Computed values

Task: estimate the harmonic transition-state theory on optB88-vdW//rev-vdW-DF2 result for the reaction Ru(C6H6)(chd)* → Ru(cyclo[CH2CHCHCHCHCH])(C6H6)* + H* on Ru(0001) precovered with 7.5 NH per nm² (1.59 nm² cell, chd: 1,3-cyclohexadiene) (remark: the same calculation in rev-vdW-DF2 missed its lab check on clean surfaces' barriers; may be too fast, as any rise to the separated fragments isn't counted).
Answer: log10(k$_{f}$/s⁻¹) at 200 °C 3.4, log10(k$_{f}$/s⁻¹) at 300 °C 5.0 and log10(k$_{f}$/s⁻¹) at 400 °C 6.1

Q: What does harmonic transition-state theory on r²SCAN+rVV10//rev-vdW-DF2 give for the reaction Mo(N(CH3)2)4* + H* → Mo(N(CH3)2)3* + HN(CH3)2* on Mo(110) precovered with 11.4 H per nm² (supercell area of 1.75 nm²) (remark: the same calculation in rev-vdW-DF2 missed its lab check on clean surfaces' barriers; may be too fast, as any rise to the separated fragments isn't counted)?
A: The log10 k$_{fwd}$ (s⁻¹ per site, unit coverages) at 200 °C is -3.2, the log10 k$_{fwd}$ (s⁻¹ per site, unit coverages) at 300 °C is -0.4 and the log10 k$_{fwd}$ (s⁻¹ per site, unit coverages) at 400 °C is 1.5.

Task: estimate the harmonic transition-state theory on RPBE//rev-vdW-DF2 result for the step in which adsorbed Rh(CH$_{2}$CHCH$_{2}$)$_{2}$ and adsorbed O react to give adsorbed Rh(CH$_{2}$CHCH$_{2}$) and adsorbed CH$_{2}$CHCH$_{2}$O on Rh(111) (remark: only an estimate, as no saddle converged).
Answer: log10 k$_{fwd}$ (s⁻¹ per site, unit coverages) at 200 °C -1.0, log10 k$_{fwd}$ (s⁻¹ per site, unit coverages) at 300 °C 1.4, log10 k$_{fwd}$ (s⁻¹ per site, unit coverages) at 400 °C 3.1 and common logarithm of the rate constant of the back reaction in s⁻¹ per site, at 300 °C and unit coverages 4.1